YAu2Cd [Fm-3m]
functional: WC
remark: doubtful: it includes the strain energy of another functional's geometry
formation energy: -0.70 eV/atom

Sc2SbFeO6 [Cm]
functional: DFT (PBE)
remark: doubtful: it includes the strain energy of another functional's geometry
formation energy: -2.27 eV/atom

Cd2SeTe [P3m1]
functional: PET-MAD-S 1.6 (machine-learned potential)
formation energy: -0.65 eV/atom

Y3Mn4Si4 [Immm]
functional: DFT (PBE)
formation energy: -0.52 eV/atom

Ag3Se2 [P-421m]
functional: DFT (PBEsol)
formation energy: -0.01 eV/atom

HgCdZnTe3 [P3m1]
functional: PBE+D3(BJ)
formation energy: -0.26 eV/atom

Hf2ZrNiSi4 [Pm]
functional: DFT-LDA
remark: doubtful: it includes the strain energy of another functional's geometry
formation energy: -0.65 eV/atom

SrCaSn2O6 [Pmma], ordered Pmma structure with 33% unlike-atom pairs
functional: r2SCAN meta-GGA
formation energy: -2.50 eV/atom

Zr2SiGe3N8 [Cm]
functional: PET-OMAD-S (machine-learned potential)
formation energy: -0.63 eV/atom

La3GaBr3 [Pm-3m]
functional: PET-OMat-S (machine-learned potential)
formation energy: -1.51 eV/atom

Pr2CoGa8 [P4/mmm]
functional: DFT (PBE)
formation energy: -0.46 eV/atom

HfTiO2 [R-3m]
functional: DFT (PBE)
remark: doubtful: it includes the strain energy of another functional's geometry
formation energy: -2.18 eV/atom

GaAl3As4 [Pmm2]
functional: r2SCAN meta-GGA
formation energy: -0.24 eV/atom

InBN2 [Cm]
functional: DFT (PBEsol)
remark: doubtful: it includes the strain energy of another functional's geometry
formation energy: -0.04 eV/atom

BaSc2TiO6 [R32]
functional: DFT (PBE)
formation energy: -3.06 eV/atom

Nb2WMo2 [R-3m]
functional: r2SCAN meta-GGA
formation energy: -0.09 eV/atom

CuCo2Ge2 [Pmma]
functional: DFT (PBE)
formation energy: -0.18 eV/atom

Ti3TaCo8 [R3m]
functional: SevenNet-l3i5 (machine-learned potential)
formation energy: -0.33 eV/atom

Sb2STe2 [R3m]
functional: PBE+D3
formation energy: -0.15 eV/atom

SnTe [F-43m]
functional: rev-vdW-DF2
formation energy: 0.03 eV/atom
measured: SnTe (cubic, Fm-3m): formation enthalpy = -61 kJ/mol

CuPt-ordered InAlP2 [R3m]
functional: revPBE+D3
remark: doubtful: it includes the strain energy of another functional's geometry
formation energy: -0.44 eV/atom

AgCo [P-6m2]
functional: DFT (PBE)
formation energy: 0.44 eV/atom

Ge8SiC [Imm2]
functional: DFT-LDA
formation energy: 0.28 eV/atom

Na2Hf3Cl8 [R-3m]
functional: SevenNet-0 (machine-learned potential)
formation energy: -1.51 eV/atom

In5Sb3As2 [I-4m2]
functional: DFT (PBEsol)
remark: doubtful: it includes the strain energy of another functional's geometry
formation energy: -0.09 eV/atom

GeSc2Te4 [I-4m2]
functional: DFT (PBEsol)
formation energy: -0.81 eV/atom

NaCsSe [P4/nmm]
functional: PET-OMat-S (machine-learned potential)
formation energy: -0.80 eV/atom

Mg2SSe [P-4m2]
functional: DFT (PBEsol)
formation energy: -1.31 eV/atom

InB2Sb3 [Imm2]
functional: PET-MAD-S 1.6 (machine-learned potential)
formation energy: 0.28 eV/atom

Sc2CuO4 [R3m]
functional: DFT-LDA
remark: doubtful: it includes the strain energy of another functional's geometry
formation energy: -2.99 eV/atom

HfTaNb2C4 [C2/m]
functional: DFT (PBEsol)
formation energy: -0.76 eV/atom

Cs2HfPAs [Immm]
functional: SevenNet-l3i5 (machine-learned potential)
remark: doubtful: it relaxed to a cell whose proportions differ from the given one's by over 8%
formation energy: -0.34 eV/atom